DFT results

[rev-vdW-DF2] Ti_5/α-Al₂O₃(0001) (clean surface), lowest-energy structure found, unreacted with the surface (remark: the same calculation in r2SCAN+rVV10 missed its lab check; a much lower form may have been missed): energy gain per atom on clustering of isolated adatoms (positive if clustering is favorable) = 0.85 eV, energy to remove one atom from the cluster as an isolated adatom = 0.97 eV, excess energy per atom relative to the bulk metal = 1.05 eV, per-atom atomization energy of the supported cluster, to free atoms and the bare surface = 4.34 eV, ΔE of fission into supported clusters of size 3 and 2 = 1.19 eV
[r²SCAN-D4/SMD//B3LYP-D4] SiH₃–OSiH₃ + HF/H₃O⁺ reaction in water (Si–O cleavage, cluster model of hydrogen silsesquioxane), associative route in 1 M pre-associated etchant with 3 extra explicit solvent waters (remark: this method missed its lab check; no saddle was found, so a constrained structure stands in for it): free energy of the third transition state (Si-O bond breaking) with respect to the isolated reactants at 25 °C = 35.7 kJ mol⁻¹
[CCSD(T)//ωB97X-D3(BJ)] gas-phase dissociative ionization e⁻ + CH3CF2 → CH2=CF2 + H⁺ + 2 e⁻, parent molecule: 1,1-difluoroethyl radical (remark: not checked against measurements): thermochemical reaction threshold ΔE(0 K) = 15.26 eV
[PBE0-D3(BJ)//ωB97X-D3(BJ)] gas-phase electron-impact dissociative ionization InCl₂(NH₂) + e⁻ → NH₂⁺ + InCl₂ + 2e⁻ (remark: not checked against measurements): thermochemical reaction threshold ΔE(0 K) = 13.88 eV
[r²SCAN+rVV10] methylated amorphous SiO2 (a model of SiOCH), with 2.8 Si-CH3 and 1.4 OH per nm², reaction [C4H11NSi]H* + RuO4 → [C4H11NSi]ORuO2(OH)* at a full inhibitor layer of bis(dimethylamino)dimethylsilane (bound by SiMe2(NMe2)2 + H* → SiC4H12N* + C2H7N; 0.7 per nm²), 1.45 nm² cell (remark: one patch of a glass that a learned potential made; the slab may have a lower form): QTAIM charge of the reacting C atom at the transition state = 0.38 e, QTAIM charge of the reacting H atom at the transition state = 0.32 e
[LAK on r²SCAN geometries] amorphous Ga-Zn oxide (Ga:Zn = 1:1), Zn atom (neighbours O at 1.93, 2.10 and 2.11 Å; H at 1.58 Å; nearest metal Ga at 2.84 Å; 1.58 Å from the defect) at an O vacancy holding one H (charge 0; as H on metal; the missing O was bonded to 1 Ga and 2 Zn; nearest metals Zn at 1.5 Å, Zn at 2.1 Å, Ga at 2.7 Å, Ga at 3.0 Å and Ga at 3.4 Å) (remark: a learned potential made the glass; this form is never the stable one in HSE06): spin-up minus spin-down s-electron count in the atomic PAW sphere = 0.002 electrons, p-orbital spin population in the atom's PAW sphere = 0.001 electrons, nd↑ − nd↓ in the atom's PAW sphere = 0.000 electrons
[LC-ωPBE-D3(BJ)/SMD//B3LYP-D4] water-induced Ge–O bond scission in the SiGe-oxide model cluster Ge(OH)₂F-OSiH₃ in aqueous media, pure water, 3 explicit water molecules added, via the associative pathway (remark: this method missed its lab check; in ωB97M-V/SMD it lies below a neighboring minimum, so is no barrier from that side): ΔG of TS2 vs. separated reactants (H transfer, 25 °C) = 6.9 kJ mol⁻¹, Gibbs free energy change at 25 °C from the isolated reactants to the third transition state (transfer of hydrogen) = 14.4 kJ mol⁻¹
[CCSD(T)//ωB97X-D3(BJ)] removal of one sulfur atom from an isolated PS₂ molecule to leave PS (remark: not checked against measurements): bond dissociation energy (BDE) at 0 K = 3.07 eV
[RPBE on rescaled r²SCAN geometries] AlRh (space group Pm3̄m), isolated 4 nm thick (110) slab, 19 monolayers (remark: not checked against measurements): energy per atom relative to the bulk crystal at 0 K = 0.068 eV per atom, effective surface energy γ_eff at 0 K (excess energy per nominal area) = 1.60 J/m^2
[transition-state theory with Eckart tunneling on r²SCAN-D4//ωB97X-D3(BJ)] gas-phase ligand exchange MoH2Cp2 + SiH2I2 → MoHCp2I + SiH3I (remark: not checked against measurements; part of the path wasn't followed, so the barrier may be higher): common logarithm of the high-pressure limiting rate coefficient in cm³ molecule⁻¹ s⁻¹ at 100 °C = -27.8, common logarithm of the high-pressure limiting rate coefficient in cm³ molecule⁻¹ s⁻¹ at 200 °C = -25.1, common logarithm of the high-pressure limiting rate coefficient in cm³ molecule⁻¹ s⁻¹ at 300 °C = -23.3, common logarithm of the high-pressure limiting rate coefficient in cm³ molecule⁻¹ s⁻¹ at 400 °C = -22.1
[ωB97X-D3(BJ)] gaseous IrCl(CO)2, name: dicarbonylchloroiridium: internuclear separation R(Ir–Cl) = 2.232 Å, iridium–carbon distance (centre to ligand) = 1.824 Å, C–Ir–C valence angle = 83 °, θ_C-Ir-Cl = 138 °
[PBE0-D3(BJ) on r²SCAN+rVV10 geometries] SiOCN glass (H atomic fraction 11%, model stoichiometry Si₄₀O₄₀N₁₈C₁₀H₁₄), reaction Si-C + HF → Si-F + H-C of one molecule with one Si-C bond, single representative site, bond length 1.86 Å, nearest neighbors 2 O, 1 N and 1 C for the attacked Si and 2 H and 2 Si for the leaving C, whose other bonds lie at 109°, 110° and 112° to the breaking bond (remark: not checked against measurements; the glass is a bond-switching model): E(pre-reaction complex) − E(empty glass) − E(free molecule) = -0.10 eV
[ωB97M-V//ωB97X-D3(BJ)] gas-phase dissociation Y(MeCp)2 → Y(MeCp) + MeCp (remark: not checked against measurements; a ground state's spin is unsure): bond dissociation energy (BDE) at 0 K = 4.03 eV
[rev-vdW-DF2] reaction Al(iPr-amd)(C2H5)2* → Al(iPr-amd)(C2H5)* + C2H5* on Al/Co-terminated CoAl(110), iPr-amd: N,N'-diisopropylacetamidinate (remark: this method missed its lab check; the saddle has no imaginary mode on a rigid slab): forward barrier Ea,fwd, referenced to the adsorbed reactant = 0.21 eV, saddle-point energy with respect to the gaseous reactant = -1.20 eV
[LAK on r²SCAN geometries] diamond-cubic Ge (Fd-3m) with 3.12% of its atoms replaced by Te (1.4×10²¹ cm⁻³), periodic arrangement of neutral dopant atoms, undoped bulk r2SCAN cell dimensions, without spin-orbit coupling, E_CBM evaluated at L (remark: not checked against measurements): rigid-band Fermi level above the CBM of the pristine host at the same electron density = 0.629 eV, density of states at the Fermi energy for a rigid-band model of the pristine host with equal electron density = 1.2e+22 per eV per cm³
[rev-vdW-DF2] F in place of one Ta atom 0.6 Å below the N-terminated ε-TaN(10-11) surface, F relaxes off the site (remark: metastable, as the impurity lies over 1 eV lower away from the site): signed vertical distance of F above the clean slab's top atoms = 0.51 Å, F off-centering distance = 2.21 Å, F–Ta nearest-neighbour distance = 1.93 Å, Bader charge on F = -0.67 e, maximum displacement of the host atoms = 0.22 Å